{"compound": "anatase TiO2", "space_group": "I41/amd", "system": "interstitial Ta, with the pure elements as reservoirs", "method": "DFT-HSE06", "remark": "a lower state may be missing; an unsure finite-size correction; a hybrid suits this metal reservoir poorly; not checked against measurements", "formation energy with the Fermi level at midgap [eV]": -7.75, "lowest-formation-energy charge state at midgap [e]": 5, "defect formation energy of the +5 charge state for E_F at the valence band edge [eV]": -16.95}